## triclinic HgTeCl (P-1), atomically thin sheet, 4 layers
r2SCAN+D3(BJ) results
ionization potential: 5.52 eV

## tetragonal YPtZnAl2 (I4mm), neutral missing yttrium atom, 25-atom cell
HSE06 results
density of states within about 0.4 eV of the Fermi level: 0.409 states/eV per atom

## InAl2B2As5 (R3m)
PBEsol results
bulk modulus: 79 GPa

## hexagonal Sr2H3NO6 (P-62m), potassium dopant on a strontium site, 1 in 4
PBEsol+D3(BJ) results
net spin moment of the cell: 1 μB
largest spin moment on one atom: 0.053 μB

## tetragonal chromous bromide (CrBr2) (P42/mnm)
vdW-DF2 results
remark: doubtful: it includes the strain energy of another functional's geometry
formation energy: -0.91 eV/atom
measured: CrBr2 (monoclinic, C2/m): formation enthalpy = -302.1 kJ/mol, or -1.044 eV/atom (298 K)

## tetragonal TiSiSb(100) (P4/nmm), 5.4 Å film
r2SCAN+D3(BJ)-ATM results
work function: 4.38 eV

## trigonal B3P2As (P3m1), neutral missing phosphorus atom (site 1 of 2), 24-atom cell, from the pure elements
HSE06 results
remark: doubtful: it includes the strain energy of another functional's geometry
formation energy: 5.05 eV

## Sc2AlN3 (P21/m), (100) surface, 10.6 Å film
PET-MAD-S 1.6 (machine-learned potential) results
surface energy: 3.84 J/m2